* interstitial O atom near the interface of an Al2O3 layer on Ge(001), 0.6 Å into the Ge from interface 2, the lower (001) face of Ge against Al2O3, bonded to 2 Ge at charge 0, bonded to 1 Al + 2 Ge at charge -2: TASK (remark: one site in one model; shallow levels aren't counted) stable charge with the Fermi level at the VBM of Ge 0.00 e, stable charge with the Fermi level at the CBM of Ge -2 e